First-principles data

GGA-PBEsol predicts that Cu3Au-type Zn3Ti (uniaxially strained by +2% along [110], zero transverse strain) has a ⟨dNN⟩ of 2.725 Å, a distance from zinc to the closest atom in its first coordination shell of 2.725 Å and a longest Zn bond length in the first coordination shell of 2.780 Å. GGA-PBEsol predicts that Sn2Mg3O5 (I4/mmm) (in the Mg3Zn2O5 lattice) has a ⟨dNN⟩ of 1.941 Å and a ⟨d⟩ from the Sn site to its 6 NNs of 2.180 Å. GGA-PBEsol gives ordered Mg0.25Cd0.25Zn0.5S (P3m1) (uniaxially strained by +3% along [0001], zero transverse strain) a ⟨dNN⟩ of 2.388 Å, a distance from sulfur to the closest atom in its first coordination shell of 2.347 Å and a longest S bond length in the first coordination shell of 2.552 Å. r2SCAN+D3(BJ) predicts that BiSbSeTe2 (P1) (shear strain of +4.5% between the [100] and [001] directions) has a ⟨dNN⟩ of 2.918 Å, a distance from tellurium to the closest atom in its first coordination shell of 2.922 Å and a longest Te bond length in the first coordination shell of 3.187 Å. GGA-PBEsol gives Ru2GeSi (Pmn21) (+1% biaxial strain in the (001) plane, other dimensions held) a ⟨dNN⟩ of 2.470 Å, a distance from ruthenium to the closest atom in its first coordination shell of 2.451 Å and a longest Ru bond length in the first coordination shell of 2.537 Å. GGA-PBE predicts that Ti2TaBa3O9 (P4/mmm) (uniaxially strained by +3% along [110], zero transverse strain) has a ⟨dNN⟩ of 2.187 Å, a distance from titanium to the closest atom in its first coordination shell of 1.970 Å and a longest Ti bond length in the first coordination shell of 2.176 Å. GGA-PBEsol predicts that Ni6PtFe (P4/mmm) (shear strain of +2.4% between the [110] and [001] directions) has a ⟨dNN⟩ of 2.451 Å, a distance from nickel to the closest atom in its first coordination shell of 2.431 Å and a longest Ni bond length in the first coordination shell of 2.586 Å. GGA-PBEsol predicts that LiCl (P63mc) (+4.5% shear strain between [0001] and [11-20]) has a ⟨dNN⟩ of 2.351 Å, a distance from chlorine to the closest atom in its first coordination shell of 2.351 Å and a longest Cl bond length in the first coordination shell of 2.361 Å. GGA-PBE predicts that a two-dimensional (2D) nanosheet of SnZrS2Se2 (+1.5% in-plane biaxial strain) has a ⟨dNN⟩ of 2.607 Å, a vertical distance between the top and bottom atoms of 3.164 Å, a distance from sulfur to the closest atom in its first coordination shell of 2.507 Å and a longest S bond length in the first coordination shell of 2.903 Å. GGA-PBE predicts that MgB2 (P6/mmm) (in the HoB2 lattice) has a ⟨dNN⟩ of 2.154 Å and a ⟨d⟩ from the Mg site to its 12 NNs of 2.696 Å. GGA-PBE predicts that CrAgSe2 (R3m) (+1% equibiaxial strain in (0001), other strain components zero) has a ⟨dNN⟩ of 2.563 Å, a distance from chromium to the closest atom in its first coordination shell of 2.544 Å and a longest Cr bond length in the first coordination shell of 2.599 Å. GGA-PBE predicts that ordered Si0.875Ge0.125 (P-43m) (in the SnSi7 lattice) has a ⟨dNN⟩ of 2.426 Å and a ⟨d⟩ from the Ge site to its 4 NNs of 2.460 Å. LDA gives Hf2CN (R-3m) (+3% uniaxial strain along [0001], other dimensions held) a ⟨dNN⟩ of 2.280 Å, a distance from carbon to the closest atom in its first coordination shell of 2.273 Å and a longest C bond length in the first coordination shell of 2.273 Å. LDA predicts that a two-dimensional (2D) nanosheet of Sb2S3 has a ⟨dNN⟩ of 2.506 Å, a vertical distance between the top and bottom atoms of 4.941 Å, an a of 3.787 Å, a b-axis lattice constant of 10.62 Å and an average distance from the S site to the atoms in its nearest-neighbour shell of 2.737 Å. r²SCAN gives WZrN2 (Pmma) (on the lattice of WMoN2) a ⟨dNN⟩ of 2.152 Å and a ⟨d⟩ from the Zr site to its 6 NNs of 2.219 Å. GGA-PBEsol predicts that GaIn2PAs2 (Cm) (+2% equibiaxial strain in (001), other strain components zero) has a ⟨dNN⟩ of 2.490 Å, a distance from gallium to the closest atom in its first coordination shell of 2.390 Å and a longest Ga bond length in the first coordination shell of 2.521 Å.